Computed values

* Al2O3 (amorphous, bare surface), HfCl4 adsorbed on a full inhibitor layer of aniline (bound by aniline → C6H6N* + H*; 2.7 per nm²), cell footprint 1.11 nm²: r²SCAN+rVV10 (remark: not checked against measurements; one patch of a glass that a learned potential made) adsorption energy of the intact molecule, negative when bound -1.24 eV
* a-HfO2 with a surface OH coverage of 6.7 per nm², tetrakis(dimethylamido)hafnium adsorbed on a full inhibitor layer of butanoic acid (bound by nPrCOOH + OH* → C4H7O2* + H2O; 5.0 per nm²), less one molecule per cell,, cell footprint 1.19 nm²: rev-vdW-DF2//r²SCAN+rVV10 (remark: not checked against measurements; one patch of a glass that a learned potential made) adsorption energy of the intact molecule, negative when bound -0.72 eV
* bare C54-phase TiSi2(001), H2O adsorbed on a full inhibitor layer of butanal (bound by butanal → C4H7O* + H*; 3.8 per nm²), cell footprint 1.57 nm²: rev-vdW-DF2//r²SCAN+rVV10 (remark: r2SCAN+rVV10 missed its lab check on layers' densities and losses; the slab has a lower form) adsorption energy of the intact molecule, negative when bound -0.47 eV
* disordered RuO2 layer on Ru(0001), with 3.8 OH per nm² (a model of ruthenium's native oxide), carrying the product of O-H* + RuO4 → O-RuO3(OH)*, H2 adsorbed, 1.57 nm² cell: rev-vdW-DF2//r²SCAN+rVV10 (remark: not checked against measurements; its electronic state is in doubt; one patch of a glass that a learned potential made; the reference surface relaxed to a lower form) adsorption energy of the intact molecule, negative when bound 0.02 eV
* bare Ru(10-10), MoOCl4 adsorbed, 0.92 nm² cell: rev-vdW-DF2//r²SCAN+rVV10 (remark: this method missed its lab check on desorption; a bond of the adsorbed molecule is much longer than in the gas; its electronic state is in doubt; r2SCAN+rVV10's magnetism here may be an artefact) adsorption energy of the intact molecule, negative when bound -5.85 eV
* a-SiO2 with a surface OH coverage of 4.1 per nm², tricarbonyl(trimethylenemethane)ruthenium adsorbed on a full inhibitor layer of phenol (bound by phenol + OH* → C6H5O* + H2O; 4.1 per nm²), less one molecule per cell,, cell footprint 1.45 nm²: ωB97M-V//r²SCAN+rVV10 (remark: not checked against measurements; one patch of a glass that a learned potential made; the slab has a lower form) adsorption energy of the intact molecule, negative when bound -0.72 eV
* a-Si3N4 with 4.3 NH2/nm² and 4.3 NH/nm², MoO2Cl2 adsorbed on a full inhibitor layer of octylphosphonic acid (bound by OctPO3H2 + NH2* → PC8H18O3* + NH3; 4.3 per nm²), less one molecule per cell,, cell footprint 1.16 nm²: optB88-vdW//r²SCAN+rVV10 (remark: not checked against measurements; one patch of a glass that a learned potential made; the reference layer relaxed to a lower form; the slab has a lower form) adsorption energy of the intact molecule, negative when bound -0.66 eV
* TiN (100), bare, bis(ethylcyclopentadienyl)ruthenium adsorbed on a full inhibitor layer of ethanethiol (bound by EtSH → C2H5S* + ½ H2; 5.0 per nm²), cell footprint 1.78 nm²: optB88-vdW//r²SCAN+rVV10 (remark: not checked against measurements) adsorption energy of the intact molecule, negative when bound -0.80 eV